Calculated properties

| formula | symmetry | system | theory | formation energy per atom [eV per atom] | measured |
|---|---|---|---|---|---|
| Cs2Cu2MgI6 | P21/m | - | r2SCAN+rVV10 | -1.06 | - |
| YSiTe3 | P-31m | - | HSE06+D3 | -0.90 | - |
| SrTaCN | P4/nmm | - | r2SCAN+rVV10 | -0.95 | - |
| GaAs | Pnnm | - | r²SCAN | -0.41 | GaAs (F-43m): formation enthalpy = -17 kcal/mol (298 K) |
| NaPt4Si4 | I422 | spin-paired calculation | r²SCAN | -0.55 | - |
| Be6BCl3F12 | R-3m | - | r²SCAN | -3.06 | - |
| Tl2TeO3 | P21/c | - | r²SCAN | -1.00 | - |
| orthorhombic Pt3Si | - | - | PBEsol | -0.54 | Pt3Si (phase not stated): formation enthalpy = -211 kJ/mol (298 K) |
| NiPd3Si4 | C2/m | - | r²SCAN | -0.36 | - |
| PdRuSbTe3 | P21 | - | r2SCAN+rVV10 | -0.34 | - |
| NbRh3 | P63/mmc | - | r²SCAN | -0.58 | - |
| Ga27AsN26 | F-43m | - | r²SCAN | -0.56 | - |
| AlB2-type NbB2 | - | spin-paired calculation | r²SCAN | -0.75 | NbB2 (P6/mmm): formation enthalpy = -251.2 kJ/mol (298 K) |
| ScAlTe | P4/nmm | - | r²SCAN | -0.71 | - |
| TlBO2 | Pnma | - | r2SCAN+rVV10 | -1.92 | - |
| NaBi4S7 | R-3m | - | r2SCAN+rVV10 | -0.49 | - |
| CuZn7Al7GeP8S8 | R3m | - | r2SCANh | -0.83 | - |
| GdHg8P15 | P1 | - | r2SCAN+rVV10 | -0.04 | - |
| ZnGeN2 | P-62m | - | r²SCAN | -0.17 | - |
| Cu2B2O5 | P-1 | - | HSE06 | -1.69 | - |
| Ag2ScInS4 | I-4 | - | r2SCAN+rVV10 | -0.91 | - |
| Sr2Pd2Zn | Immm | - | r²SCAN | -0.61 | - |
| Zn3BN3 | R3c | - | r²SCAN | -0.28 | - |
| K2GeO3 | Cmc21 | - | HSE06 | -1.79 | - |
| CaZn2N2 | P-3m1 | - | r²SCAN | -0.55 | - |
| BaSi4O9 | P321 | - | r²SCAN | -3.08 | - |
| Ba24In15SbP32 | P1 | - | HSEsol | -0.93 | - |
| Na2Zn7Sn2As8 | Pm | - | r2SCAN+rVV10 | -0.28 | - |
| Pd5AgAu3In | C2/m | - | r²SCAN | -0.23 | - |
| AgGaS2 | Pna21 | - | r2SCAN+rVV10 | -0.62 | AgGaS2 (I-42d): formation enthalpy = -302.8 kJ/mol (298 K, EMF) |
| AgCr2As2S4 | P3m1 | - | r²SCAN | -0.59 | - |
| GeB3O6 | Pa-3 | - | r²SCAN | -2.28 | - |